First-principles data

According to DFT (PBE), trigonal AlGa2N3 (P3m1) (+1.5% isotropic strain within the (0001) plane) has a lattice parameter a of 3.236 Å, a c-axis length of 15.41 Å, a theoretical density of 4.952 g/cc, a mean nearest-neighbour distance of 1.949 Å, a d_min(Ga–first shell) of 1.972 Å and a maximum first-shell bond length around gallium of 1.989 Å.